Computed values

HSE06-D3(BJ)//r2SCAN+rVV10 gives the etch reaction GaF3(s) + en(g) → GaF3(en)(g) (en = ethylenediamine) of bulk GaF3 in R-3c (remark: only r2SCAN+rVV10 has a lab check's verdict) an overall reaction energy per atom removed of 0.52 eV.
RPBE//r2SCAN+rVV10 gives the reaction In* + 3 F* + 3 iPrOH(g) → In vacancy + In(OiPr)3(g) + 3 HF(g) at a top In atom (originally bonded to 3 O and 3 F) on fluorinated (111) surface of cubic bixbyite In2O3, 3.4 F atoms/nm² (in-plane supercell area: 1.78 nm2) (remark: r2SCAN+rVV10 missed its lab check on which materials etch) an overall reaction energy per atom removed of 5.06 eV.
r2SCAN+rVV10 predicts that the reaction Al* + 3 HCl(g) + 2 NMe3(g) → Al vacancy holding 3 H + AlCl3(NMe3)2(g) at a top Al atom (originally bonded to 3 O) on bare (0001) surface of α-Al2O3 (in-plane supercell area: 1.37 nm2) (remark: not checked against measurements) has an overall reaction energy per atom removed of -4.11 eV.
RPBE//r2SCAN+rVV10 predicts that the reaction Zr* + 4 F* + 4 H2(g) → Zr vacancy + ZrH4(g) + 4 HF(g) at a top Zr atom (originally bonded to 6 F) on β-ZrF4(-111) (1.80 nm² cell) (remark: r2SCAN+rVV10 missed its lab check on which materials etch) has an overall reaction energy per atom removed of 9.64 eV.
r2SCAN+rVV10 gives the reaction Al* + 3 F* + PEt3(g) → Al vacancy + AlF3(PEt3)(g) at a top Al atom (originally bonded to 5 F) on 5-fold site of α-AlF3(01-12) (in-plane supercell area: 1.92 nm2) (remark: not checked against measurements) an overall reaction energy per atom removed of 3.90 eV.
r2SCAN+rVV10 predicts that the etch reaction SnF4(s) + 2 H2(g) → SnH2F2(g) + 2 HF(g) of bulk SnF4 in I4/mmm has an overall reaction energy per atom removed of 2.69 eV.
HSE06-D3(BJ)//r2SCAN+rVV10 gives the etch reaction NiO(s) + 2 Htfac(g) → Ni(tfac)2(g) + H2O(g) (tfac = trifluoroacetylacetonate) of bulk NiO in Fm-3m (remark: only r2SCAN+rVV10 has a lab check's verdict; another spin state is close in energy) an overall reaction energy per atom removed of 0.57 eV.
HSE06-D3(BJ)//r2SCAN+rVV10 predicts that the reaction Hf* + 4 F* + 4 HNMe2(g) → Hf vacancy + Hf(NMe2)4(g) + 4 HF(g) at a top Hf atom (originally bonded to 6 F) on glassy HfOF2 (in-plane supercell area: 1.39 nm2) (remark: r2SCAN+rVV10 missed its lab check on which materials etch; one site of one small amorphous model) has an overall reaction energy per atom removed of 7.05 eV.
r2SCAN+rVV10 predicts that the reaction Pd* + 2 Cl* + 2 HNMe2(g) → Pd vacancy + Pd(NMe2)2(g) + 2 HCl(g) at a top Pd atom (originally bonded to 4 Cl) on α-PdCl2(110) (in-plane supercell area: 1.55 nm2) (remark: this method missed its lab check on which materials etch) has an overall reaction energy per atom removed of 5.96 eV.
ωB97M-V//r2SCAN+rVV10 predicts that the reaction Cd* + 2 F* + 2 HBr(g) → Cd vacancy + CdBr2(g) + 2 HF(g) at a top Cd atom (originally bonded to 7 F) on CdF2(111) (1.50 nm² cell) (remark: r2SCAN+rVV10 missed its lab check on which materials etch) has an overall reaction energy per atom removed of 2.49 eV.
r2SCAN+rVV10 gives the etch reaction SrF2(s) + 2 NH3(g) → SrF2(NH3)2(g) of SrF2 (bulk) in Fm-3m an overall reaction energy per atom removed of 2.95 eV.
ωB97M-V//r2SCAN+rVV10 gives the etch reaction LaCl3(s) + 2 HCOOH(g) → LaCl(HCOO)2(g) + 2 HCl(g) of LaCl3 (bulk) in P63/m (remark: only r2SCAN+rVV10 has a lab check's verdict) an overall reaction energy per atom removed of 3.37 eV.